DFT results

## SnPd2Cu in P4/mmm
GGA-PBEsol results
formation energy from the elements: -0.40 eV/atom

## YNi2 in Fd-3m
r²SCAN results
formation energy from the elements: -0.39 eV/atom

## Pt$_2$HfGe$_2$ in I4/mmm
HSE results
remark: doubtful: it includes the strain energy of another functional's geometry
formation energy from the elements: -0.53 eV/atom

## Ag$_2$Cd$_3$Sn in C2/m
r²SCAN results
formation energy from the elements: 0.05 eV/atom

## U-Pd-Sn compound UPd4Sn in #216
r²SCAN results
remark: doubtful
formation energy from the elements: -0.44 eV/atom

## Bi$_2$Sn$_3$P$_6$ in R3m
rSCAN results
remark: doubtful: it includes the strain energy of another functional's geometry
formation energy from the elements: 0.11 eV/atom

## AgI$_4$ in C2/m
SCAN+rVV10 results
remark: doubtful: it includes the strain energy of another functional's geometry
formation energy from the elements: -0.32 eV/atom

## Sc$_5$SnTe$_4$ in I4/m
r²SCAN results
formation energy from the elements: -1.21 eV/atom

## YTiCu$_6$ in Pmm2
r²SCAN results
formation energy from the elements: -0.11 eV/atom

## carbon diselenide (CSe$_2$) in Pa$\bar{3}$
PET-OMat-S+D3(BJ) (machine-learned potential) results
formation energy from the elements: 0.74 eV/atom

## GdAu$_2$Mg in Fm$\bar{3}$m
r²SCAN results
formation energy from the elements: -0.76 eV/atom

## HfTiVSe$_6$ in P3m1
r2SCAN+D3(BJ) results
formation energy from the elements: -1.20 eV/atom